Compound, Space group, Case, Functional, Remark, Magnetization M [μ_B/atom]
MoNi3, "R-3m, #166", -, DFT-LDA, -, 0.21
WVS3Se, "P3m1, #156", "+1.5% biaxial strain in (0001), no Poisson relaxation", rVV10, -, 0.14
DyAg3Ga2, "P6/mmm, #191", -, DFT (PBEsol), -, 0.79
Hf2VSe4Te2, "P3m1, #156", -, r²SCAN+D3(BJ), -, 0.13
Co4SiGe, Imma, on the lattice of Pd4SiGe, DFT (PBEsol), -, 0.70
HfV2S4Se2, "P-3m1, #164", same cell size and shape as HfZr2S4Se2, rVV10, -, 0.24
Mn3Ga2Al, "Cmmm, #65", "+1.5% shear, axes [010] and [001]", DFT (PBEsol), -, 1.18
MnFeIrSn, Pmmm, -, r2SCAN meta-GGA, -, 1.62
Mn3Sn, "Pm-3m, #221", -, HSE06 hybrid DFT, not the ground state, 3.28
Fe4AsP, Imma, -, r2SCAN meta-GGA, not the ground state, 1.13
Ba3Mn2O5, "Immm, #71", -, DFT (PBEsol), not the ground state, 0.66
TiFe3CoAu, "R3m, #160", -, TM, doubtful, 1.23